Mo3S3Se2Te (P3m1, trigonal) by GFN1-xTB (tight binding) (remark: doubtful: it relaxed to a cell whose proportions differ from the given one's by over 8%) => elastic constant C13 15.36 GPa, elastic constant C33 104.5 GPa, elastic constant C44 13.78 GPa, Poisson's ratio from the Hill-averaged bulk and shear moduli 0.250
Mn2Fe3Pt5 (P4/mmm, tetragonal) by DFT-r2SCAN (remark: not the ground state) => elastic constant C13 166.2 GPa, elastic constant C33 282.1 GPa, elastic constant C44 101.7 GPa, highest spin moment of any atom 4.103 Bohr magnetons, Poisson's ratio from the Hill-averaged bulk and shear moduli 0.320, polycrystalline P-wave velocity 4.611 km/s
Ca6SO2Cl6 (P-31m) by r2SCAN+D3(BJ) => elastic constant C13 12.23 GPa, elastic constant C33 32.76 GPa, elastic constant C44 8.34 GPa, Poisson's ratio from the Hill-averaged bulk and shear moduli 0.281
Sr2AsBr (R-3m, rhombohedral), same cell size and shape as Sr2AsCl by HISS => elastic constant C13 26.27 GPa, elastic constant C33 48.40 GPa, elastic constant C44 25.06 GPa, Poisson's ratio from the Hill-averaged bulk and shear moduli 0.253, polycrystalline P-wave velocity 3.963 km/s, shear sound speed (polycrystalline) 2.279 km/s
Cr3HfCN3 (P4/mmm, tetragonal) by DFT-HSE06 => elastic constant C13 92.66 GPa, elastic constant C33 546.8 GPa, elastic constant C44 176.8 GPa, highest spin moment of any atom 2.686 Bohr magnetons, Poisson's ratio from the Hill-averaged bulk and shear moduli 0.188, polycrystalline P-wave velocity 8.047 km/s
RbCuF6 (R-3m) by DFT-PBEsol => elastic constant C13 7.49 GPa, elastic constant C33 40.26 GPa, elastic constant C44 1.69 GPa, Poisson's ratio from the Hill-averaged bulk and shear moduli 0.392, polycrystalline P-wave velocity 2.470 km/s, shear sound speed (polycrystalline) 1.041 km/s
MgZn3Se4 (P-4m2, tetragonal) by DFT-r2SCAN => elastic constant C13 50.13 GPa, elastic constant C33 84.43 GPa, elastic constant C44 34.52 GPa, Poisson's ratio from the Hill-averaged bulk and shear moduli 0.314, polycrystalline P-wave velocity 4.497 km/s, shear sound speed (polycrystalline) 2.344 km/s
Nb3VS8 (P-6m2) by rVV10 => elastic constant C13 12.50 GPa, elastic constant C33 50.99 GPa, elastic constant C44 10.98 GPa, highest spin moment of any atom 0.853 Bohr magnetons, Poisson's ratio from the Hill-averaged bulk and shear moduli 0.269
Y2C (R-3m, rhombohedral) by DFT-r2SCAN => elastic constant C13 22.69 GPa, elastic constant C33 114.5 GPa, elastic constant C44 13.34 GPa, Poisson's ratio from the Hill-averaged bulk and shear moduli 0.300, polycrystalline P-wave velocity 4.846 km/s, shear sound speed (polycrystalline) 2.590 km/s
MgIn2CdCl6 (R3, rhombohedral) by DFT-PBEsol => elastic constant C13 21.87 GPa, elastic constant C33 30.17 GPa, elastic constant C44 7.48 GPa, Poisson's ratio from the Hill-averaged bulk and shear moduli 0.417, polycrystalline P-wave velocity 3.133 km/s, shear sound speed (polycrystalline) 1.181 km/s
MgCdSe2 (P4/mmm) by DFT (LDA) => elastic constant C13 45.01 GPa, elastic constant C33 134.9 GPa, elastic constant C44 34.75 GPa, Poisson's ratio from the Hill-averaged bulk and shear moduli 0.279, polycrystalline P-wave velocity 4.629 km/s, shear sound speed (polycrystalline) 2.565 km/s
MnTaNb (P3m1, trigonal) by DFT-PBEsol => elastic constant C13 168.4 GPa, elastic constant C33 275.4 GPa, elastic constant C44 97.61 GPa, Poisson's ratio from the Hill-averaged bulk and shear moduli 0.340, polycrystalline P-wave velocity 5.155 km/s, shear sound speed (polycrystalline) 2.535 km/s
HgMgS2 (R3m) by AM05 => elastic constant C13 37.42 GPa, elastic constant C33 82.54 GPa, elastic constant C44 14.22 GPa, Poisson's ratio from the Hill-averaged bulk and shear moduli 0.362, polycrystalline P-wave velocity 3.978 km/s, shear sound speed (polycrystalline) 1.851 km/s
SrIn2S4 (I422) by DFT-PBEsol => elastic constant C13 16.77 GPa, elastic constant C33 108.8 GPa, elastic constant C44 16.26 GPa, Poisson's ratio from the Hill-averaged bulk and shear moduli 0.263, polycrystalline P-wave velocity 3.834 km/s, shear sound speed (polycrystalline) 2.173 km/s
wurtzite CdTe (P63mc, hexagonal) by DFT-PBEsol => elastic constant C13 28.24 GPa, elastic constant C33 71.27 GPa, elastic constant C44 11.80 GPa, Poisson's ratio from the Hill-averaged bulk and shear moduli 0.351, polycrystalline P-wave velocity 3.217 km/s, shear sound speed (polycrystalline) 1.540 km/s [measured: CdTe (F-43m): longitudinal speed of sound 3.08 km/s; CdTe (zincblende, F-43m): Poisson's ratio 0.41, transverse speed of sound 1.7 km/s (300 K)]
Ti2PtNiGe2 (R3m, rhombohedral) by DFT-PBEsol => elastic constant C13 104.5 GPa, elastic constant C33 285.3 GPa, elastic constant C44 70.16 GPa, Poisson's ratio from the Hill-averaged bulk and shear moduli 0.304, polycrystalline P-wave velocity 5.505 km/s, shear sound speed (polycrystalline) 2.922 km/s
NbS (I41md, tetragonal) by DFT-r2SCAN => elastic constant C13 124.0 GPa, elastic constant C33 279.5 GPa, elastic constant C44 101.0 GPa, Poisson's ratio from the Hill-averaged bulk and shear moduli 0.271, polycrystalline P-wave velocity 6.991 km/s, shear sound speed (polycrystalline) 3.916 km/s
Mg2AlTaO6 (R3) by DFT-PBEsol => elastic constant C13 114.7 GPa, elastic constant C33 323.5 GPa, elastic constant C44 106.9 GPa, Poisson's ratio from the Hill-averaged bulk and shear moduli 0.266, polycrystalline P-wave velocity 7.637 km/s, shear sound speed (polycrystalline) 4.315 km/s
HfSeHBr (R3m, rhombohedral) by r2SCAN+D3(BJ) => elastic constant C13 7.71 GPa, elastic constant C33 42.95 GPa, elastic constant C44 8.94 GPa, Poisson's ratio from the Hill-averaged bulk and shear moduli 0.249
Sc2SbS (R-3m) by DFT-HSE06 => elastic constant C13 63.13 GPa, elastic constant C33 149.1 GPa, elastic constant C44 71.39 GPa, Poisson's ratio from the Hill-averaged bulk and shear moduli 0.237, polycrystalline P-wave velocity 5.744 km/s, shear sound speed (polycrystalline) 3.373 km/s
EuAuP (I-4m2, tetragonal) by DFT-r2SCAN => elastic constant C13 56.05 GPa, elastic constant C33 153.2 GPa, elastic constant C44 30.77 GPa, highest spin moment of any atom 6.883 Bohr magnetons, Poisson's ratio from the Hill-averaged bulk and shear moduli 0.306, polycrystalline P-wave velocity 3.649 km/s
RbAlBiH (P3m1, trigonal) by SG4 => elastic constant C13 11.29 GPa, elastic constant C33 26.37 GPa, elastic constant C44 13.33 GPa, Poisson's ratio from the Hill-averaged bulk and shear moduli 0.244, polycrystalline P-wave velocity 2.976 km/s, shear sound speed (polycrystalline) 1.731 km/s
Ru4Ni5 (I4/mmm), on the lattice of Ru4Ir5 by DFT-PBEsol => elastic constant C13 63.16 GPa, elastic constant C33 221.2 GPa, elastic constant C44 93.11 GPa, highest spin moment of any atom 0.581 Bohr magnetons, Poisson's ratio from the Hill-averaged bulk and shear moduli 0.208, polycrystalline P-wave velocity 4.698 km/s
HfMnPd6 (P4/mmm) by DFT (LDA) => elastic constant C13 177.5 GPa, elastic constant C33 276.6 GPa, elastic constant C44 119.6 GPa, highest spin moment of any atom 3.788 Bohr magnetons, MAE (positive for easy axis) -0.007 meV per atom, magnetocrystalline anisotropy constant K (K > 0 for an easy axis) -0.074 MJ/m³